1. Ta at the Σ7 (321)[-111] symmetric tilt grain boundary in fcc Rh, substituting for Rh, 3.7 solute atoms per nm²: r2SCAN minimum Ta-Rh distance 2.61 Å, Bader partial charge on the Ta solute 1.61 e, expansion normal to the boundary relative to the clean boundary 0.08 Å